Simulation summary

When Ni(tmeda)Cl2 adsorbed on Al/Ni-terminated NiAl(110) precovered with 3.0 CH3CH(CH2)CH3 per nm² (1.64 nm² cell, tmeda: tetramethylethylenediamine) is calculated with rev-vdW-DF2, the shortest adsorbate-to-substrate Cl–Ni bond distance is 2.54 Å, the shortest adsorbate-to-substrate Cl–Al bond distance is 2.37 Å, the maximum Ni-N bond length within the adsorbate is 2.13 Å, the maximum C-N bond length within the adsorbate is 1.48 Å, the d_C–C of the adsorbed species is 1.51 Å and the maximum Ni-Cl bond length within the adsorbate is 2.37 Å.
We ran rev-vdW-DF2 on atomically adsorbed chlorine on Ni-covered NiSi₂(111) (Si-terminated, initial Ni coverage 15.6 per nm²) (slab cell with a surface area of 1.15 nm²) and found that its shortest adsorbate-to-substrate Cl–Ni bond distance is 2.34 Å.